Computed values

When the (100) face of Al4Si (No. 87) (12.5 Å thick film) is calculated with DFT (LDA) (remark: doubtful: it includes the strain energy of another functional's geometry), the surface energy σ is 1.14 J/m2.